First-principles data

1. one H atom captured in an O vacancy in a-InSiZnO_x (In:Si:Zn = 3:1:2), 0 charge state, H–Si and H–In bond lengths 1.50 and 2.31 Å, shortest H···O distance 2.47 Å: r²SCAN (remark: a learned potential made the glass) net atomic charge of H from Bader analysis -0.74 e
2. Ir (Fm-3m), cleavage fracture along a (111) sheet of H_i defects, Γ_H = 5.21 nm⁻² (1 per 3 primitive 2D cells), cell charge q = 0, cut between atomic planes spaced by 2.22 Å, post-cleavage state with H on the geometry-optimized surface: r²SCAN partial charge on hydrogen from Bader analysis -0.06 e, closest H-Ir contact 1.584 Å, signed perpendicular distance Δz of H above the outermost atom of the host 1.58 Å
3. O vacancy holding one H in amorphous In-Y oxide (In:Y = 5:1), net charge 0, bond lengths: H-In 2.09/2.10 Å, H-Y 2.38 Å, closest H-O contact: 2.54 Å: r²SCAN (remark: a learned potential made the glass) net atomic charge of H from Bader analysis -0.56 e
4. added hydrogen atom in amorphous Ta75Si25, individual cell, highest-lying saddle on the easiest path for long-range transport, local environment: Ta at 1.84, 1.86, 1.86 Å: r²SCAN (remark: a learned potential made the glass) AIM charge of H -0.67 e, rough estimate of the partial volume of hydrogen 2.6 Å3, largest displacement of any host atom (here Ta) 0.12 Å